DFT results

[r²SCAN] TaMoRe2 (No. 225): crystallographic density Dx = 17.18 g/cc, energy above the convex hull of competing phases = 81 meV/atom, E_coh per atom = 7.35 eV atom⁻¹, N(EF) = 0.63 per eV per atom
[r²SCAN] L10 MnIr (P4/mmm): crystallographic density Dx = 15.13 g/cc, energy above the convex hull of competing phases = -132 meV/atom, E_coh per atom = 5.63 eV atom⁻¹, N(EF) = 0.47 per eV per atom
[GGA-PBEsol] MgMo2C3 (No. 194): crystallographic density Dx = 6.68 g/cc, energy above the convex hull of competing phases = 288 meV/atom, N(EF) = 0.48 per eV per atom
[r²SCAN] ScCu7As (No. 129): crystallographic density Dx = 8.01 g/cc, energy above the convex hull of competing phases = 77 meV/atom, E_coh per atom = 4.07 eV atom⁻¹, N(EF) = 0.42 per eV per atom
[r²SCAN] Ba2Si3O6(TeO3)2 (No. 198): crystallographic density Dx = 4.99 g/cc, energy above the convex hull of competing phases = 116 meV/atom, E_coh per atom = 5.41 eV atom⁻¹
[r²SCAN] LiZr3N4 (I4/mmm): crystallographic density Dx = 6.05 g/cc, energy above the convex hull of competing phases = 15 meV/atom, E_coh per atom = 6.48 eV atom⁻¹, N(EF) = 0.14 per eV per atom
[r²SCAN] PdAu3H (R-3m): crystallographic density Dx = 16.22 g/cc, energy above the convex hull of competing phases = 32 meV/atom, N(EF) = 0.25 per eV per atom
[r2SCAN+rVV10] CF4 (I-43m): crystallographic density Dx = 2.21 g/cc, energy above the convex hull of competing phases = 10 meV/atom, E_coh per atom = 4.28 eV atom⁻¹
[r2SCAN+rVV10] K3NaMg2Ge2O8 (No. 29): crystallographic density Dx = 3.31 g/cc, energy above the convex hull of competing phases = 4 meV/atom, E_coh per atom = 4.64 eV atom⁻¹
[r²SCAN] LaSi2 (No. 131): crystallographic density Dx = 4.95 g/cc, energy above the convex hull of competing phases = 16 meV/atom, E_coh per atom = 5.11 eV atom⁻¹, N(EF) = 0.48 per eV per atom; vs experimental value: LaSi2 (ThSi2 type, I41/amd): density = 5.17 g/cm³
[r²SCAN] BaLa4Si3O13 (No. 173): crystallographic density Dx = 5.38 g/cc, energy above the convex hull of competing phases = -23 meV/atom, E_coh per atom = 6.81 eV atom⁻¹
[r²SCAN] K7CaSc(CN2)6 (No. 160): crystallographic density Dx = 2.28 g/cc, energy above the convex hull of competing phases = -3 meV/atom, E_coh per atom = 5.01 eV atom⁻¹
[r2SCAN+U] Mg3WO5 (No. 12): crystallographic density Dx = 5.70 g/cc, energy above the convex hull of competing phases = 175 meV/atom
[r²SCAN] Nb3Bi2 (No. 166): crystallographic density Dx = 10.31 g/cc, energy above the convex hull of competing phases = 82 meV/atom, E_coh per atom = 4.76 eV atom⁻¹, N(EF) = 0.81 per eV per atom
[r²SCAN] Sc2CF (No. 123): crystallographic density Dx = 4.05 g/cc, energy above the convex hull of competing phases = 234 meV/atom, E_coh per atom = 5.79 eV atom⁻¹, N(EF) = 0.37 per eV per atom
[r2SCAN+rVV10] ZnBe2Te3 (No. 119): crystallographic density Dx = 5.32 g/cc, energy above the convex hull of competing phases = 17 meV/atom, E_coh per atom = 3.30 eV atom⁻¹
[r2SCAN+rVV10] Al4GeSiTe2 (No. 8): crystallographic density Dx = 3.70 g/cc, E_coh per atom = 3.82 eV atom⁻¹
[r²SCAN] La2YTa3O12 (No. 15): crystallographic density Dx = 7.64 g/cc, energy above the convex hull of competing phases = 14 meV/atom
[r2SCAN+rVV10] γ-CuI: crystallographic density Dx = 5.91 g/cc, energy above the convex hull of competing phases = 26 meV/atom, E_coh per atom = 2.96 eV atom⁻¹; vs experimental value: density = 5.62 g/cm³ (cubic), cohesive energy = 2.65 eV per atom
[r²SCAN] Na3IrB (No. 1): crystallographic density Dx = 3.86 g/cc, energy above the convex hull of competing phases = 112 meV/atom, E_coh per atom = 3.39 eV atom⁻¹, N(EF) = 0.34 per eV per atom
[GGA-PBEsol] Li3Hg5Bi (No. 189): crystallographic density Dx = 10.75 g/cc, energy above the convex hull of competing phases = 44 meV/atom, N(EF) = 0.27 per eV per atom
[r²SCAN] MgNb2N3 (No. 194): crystallographic density Dx = 6.65 g/cc, energy above the convex hull of competing phases = 91 meV/atom, E_coh per atom = 6.11 eV atom⁻¹, N(EF) = 0.37 per eV per atom
[r²SCAN] Sc3TaN4 (P63/mmc): crystallographic density Dx = 7.03 g/cc, energy above the convex hull of competing phases = 6 meV/atom, E_coh per atom = 6.91 eV atom⁻¹, N(EF) = 0.06 per eV per atom
[r2SCAN+rVV10] NaMgPdAgSb2 (R3m): crystallographic density Dx = 6.29 g/cc, energy above the convex hull of competing phases = 84 meV/atom, E_coh per atom = 3.09 eV atom⁻¹, N(EF) = 0.46 per eV per atom
[r2SCAN+U+rVV10] K5MnZrNbO5F6 (No. 75): crystallographic density Dx = 3.62 g/cc, energy above the convex hull of competing phases = 18 meV/atom
[r²SCAN] CrB-type WB: crystallographic density Dx = 15.62 g/cc, energy above the convex hull of competing phases = 15 meV/atom, E_coh per atom = 7.44 eV atom⁻¹, N(EF) = 0.38 per eV per atom; vs experimental value: density = 16 g/cm³ (β); WB (tetragonal, I41/amd): cohesive energy = 7.73 eV per atom (atomization energy from thermochemical data at 298 K)
[r2SCAN+U] La2NiTiO6 (P-1): crystallographic density Dx = 6.52 g/cc, energy above the convex hull of competing phases = 17 meV/atom
[r²SCAN] PtAg4 (No. 87): crystallographic density Dx = 12.39 g/cc, energy above the convex hull of competing phases = 19 meV/atom, E_coh per atom = 3.44 eV atom⁻¹, N(EF) = 0.27 per eV per atom
[r²SCAN] Ag3Au2In (No. 164): crystallographic density Dx = 12.70 g/cc, E_coh per atom = 3.07 eV atom⁻¹, N(EF) = 0.28 per eV per atom
[r²SCAN] Si6P (No. 62): crystallographic density Dx = 2.43 g/cc, energy above the convex hull of competing phases = 97 meV/atom, E_coh per atom = 4.44 eV atom⁻¹, N(EF) = 0.26 per eV per atom
[GGA-PBEsol] D019 Ti3In (No. 194): crystallographic density Dx = 6.15 g/cc, N(EF) = 0.76 per eV per atom
[GGA-PBEsol] Mg6B2N (No. 187): crystallographic density Dx = 2.17 g/cc, energy above the convex hull of competing phases = 129 meV/atom, N(EF) = 0.30 per eV per atom